DFT results

Compound & Symmetry & Case & Method & Result \\
\hline
ordered Hf$_{0.5}$Zr$_{1.5}$Au$_{3}$In$_{3}$ & No. 121 & tin atom occupying an indium lattice site (next to 4 Au, 2 Hf, 4 In and 2 Zr), 16.7% Sn & optB88-vdW & DOS within ~0.4 eV of E$_{F}$ 0.587 states/eV per atom \\
B$_{2}$CTe & No. 156 & sheet, 2 layers & rev-vdW-DF2 & DOS within ~0.2 eV of E$_{F}$ 0.279 states/eV per atom \\
NbWTe4 & Cm & P incorporated on the Te sublattice (P_Te) (site 2 of 4), 1 in 24 & LDA & DOS within ~0.4 eV of E$_{F}$ 0.482 states/eV per atom \\
(11-20) Al$_{3}$NPAs surface & No. 156 & 5.5 Å film & LDA & valence band maximum below the vacuum level 5.4 eV \\